Simulation summary

CHGNet 0.3.0 (machine-learned potential) gives Li2CrBr4 (C2/m) a volume per atom of 24.3 A^3/atom.

r2SCAN predicts that tetragonal ReRh₅Ni₂ (I4/mmm) (at 8 GPa) has an electronic density of states near the Fermi level (within about 0.2 eV) of 1.002 states/eV per atom, a spin polarisation of the electronic states near the Fermi level of -21.39 % and a max. atomic spin moment m_s of 0.648 Bohr magnetons.

r2SCAN predicts that orthorhombic La₂Ni₃ (Cmce) has an electronic density of states near the Fermi level (within about 0.2 eV) of 0.820 states/eV per atom.

LDA gives hexagonal RhCo₅ (P-62m) (remark: doubtful: it includes the strain energy of another functional's geometry) a formation energy per atom of 0.06 eV per atom.

MACE-MPA-0 (machine-learned potential) predicts that trigonal CsGaCdCl₆ (P312) has a bulk modulus B_0 of 15 GPa.

optPBE-vdW gives rhombohedral PdSe (R-3m) a formation energy per atom of -0.20 eV per atom.

SevenNet-l3i5 (machine-learned potential) predicts that TiMo7 (Cmmm) (-3% biaxial strain in the (100) plane) has a volume per atom of 15.6 A^3/atom.

HSE06 predicts that monoclinic Co₃Cu₇ (Cm) has an electronic density of states near the Fermi level (within about 0.2 eV) of 0.280 states/eV per atom, a spin polarisation of the electronic states near the Fermi level of -14.65 % and a max. atomic spin moment m_s of 2.111 Bohr magnetons.

PET-OMat-S (machine-learned potential) gives rhombohedral Al₂SbAs (R-3m) a lowest optical phonon frequency at Γ (imaginary shown as negative) of 39.60 1/cm.

PBE0@PBE gives rhombohedral InF₃ (R-3c) (-3% biaxial strain in the (0001) plane, other dimensions held) a calculated lowest direct band-gap energy E_dir of 7.276 eV. In the lab, unstrained InF3 (R-3c) shows a band gap of 8.2 eV.

r2SCAN predicts that orthorhombic PbMg₂Se₂Te (Immm) has a hole effective mass m_h* harmonically averaged over directions of 0.153 m_0.

PBEsol predicts that FePd6Ru (P4/mmm) (remark: doubtful) has a mass density of 11.63 g cm⁻³, a mean distance to the closest neighbouring atom of 2.706 Å, an a-axis lattice constant of 3.852 Å, a lattice parameter c of 7.653 Å and a Ru-site bond length averaged over the 12 nearest neighbours of 2.727 Å.

r2SCAN gives tetragonal Ba₂ZrTiN₄ (P4mm) an a-axis lattice constant of 4.067 Å, a lattice parameter c of 8.285 Å, a mass density of 5.694 g cm⁻³ and a mean distance to the closest neighbouring atom of 2.192 Å.

r2SCAN predicts that orthorhombic Pb₄GaTaO₈ (Cmmm) has a volume per atom of 14.4 A^3/atom.

LDA predicts that CoPd4 (I4/mmm) (spins up-up-down) has an electronic density of states near the Fermi level (within about 0.4 eV) of 1.615 states/eV per atom, a spin polarisation of the electronic states near the Fermi level of -7.20 %, a max. atomic spin moment m_s of 1.872 Bohr magnetons and an energy relative to the state initialized with parallel spins of 190.9 meV per Co atom.

rMS-RPBEl gives hexagonal Ti₂Sn (P6₃/mmc) an electronic density of states near the Fermi level (within about 0.2 eV) of 0.529 states/eV per atom.

r2SCAN-L predicts that tetragonal Cu₃Co₄Si (I4/mmm) (remark: doubtful: it relaxed to a cell whose proportions differ from the given one's by over 8%) has a volume per atom of 11.0 A^3/atom.

GAM predicts that tetragonal BaYSb (I4/mmm) has a formation energy per atom of -0.51 eV per atom.

r2SCAN gives monoclinic YSc₆InN₈ (C2/m) (+1% biaxial strain in the (001) plane) a maximum first-shell bond length around indium of 2.408 Å and a lattice strain Δd/d_0 of the (001) planes of -0.548 %.

GLLB-SC gives Sr2AsBr (R-3m) a CBM effective mass of 0.50 m_0.

LDA+SOC predicts that MgPtPd2 (P4/mmm) has an electronic density of states near the Fermi level (within about 0.2 eV) of 0.998 states/eV per atom and a ⟨v_F⟩ of 3.439 10⁵ m/s.

PBEsol predicts that orthorhombic SbNO (I2₁2₁2₁) (-4.5% uniaxial strain along [001]) has a CBM effective mass of 0.42 m_0.

HSE06 predicts that SnPtS4 (C2/m) (on the lattice of SnPtSe4) has a calculated energy gap of 1.95 eV.

PET-OMat-S (machine-learned potential) predicts that Zr4Pt7Ge6 (Im-3m) (remark: without LO-TO splitting) has a maximum zone-center phonon frequency (no LO-TO splitting) of 228 1/cm.

r2SCAN predicts that cubic WCoCu₄ (F-43m) has a net spin moment of 0.19 μB per atom.

PBE0 predicts that orthorhombic Pb₃SnS₄ (Cmmm) has a calculated energy gap of 1.09 eV.

SG4 predicts that monoclinic Al₂SnGeO₇ (Cm) has a calculated energy gap of 2.58 eV.

PET-OMat-S (machine-learned potential) gives Mn7In2O6 (C2/m) (remark: without LO-TO splitting) a maximum zone-center phonon frequency (no LO-TO splitting) of 576 1/cm.

PBEsol+SOC predicts that rhombohedral CeZnPO (R-3m) has an electronic density of states near the Fermi level (within about 0.2 eV) of 1.356 states/eV per atom, a max. atomic spin moment m_s of 0.803 Bohr magnetons and a max. abs. orbital moment on a single atom of 0.693 Bohr magnetons.

PBEsol+DMFT predicts that cubic Ta₆PdPt (Pm-3) (-1.6% uniaxial strain along [111]) has a largest screened d-shell local moment in the paramagnetic phase of 0.029 Bohr magnetons, a maximum instantaneous local moment of a d shell of 0.889 Bohr magnetons and a quasiparticle mass enhancement factor m*/m_b of 1.004.

r2SCAN predicts that monoclinic La₄GeAsTe₂ (P2/m) has a shortest Te–neighbor distance in the first coordination shell of 3.293 Å and a maximum first-shell bond length around tellurium of 3.322 Å.

LDA gives tetragonal Sc₄Zr₂Al₂SiC (I4/mmm) (-2.4% uniaxial strain along [100]) an electronic density of states near the Fermi level (within about 0.2 eV) of 0.480 states/eV per atom.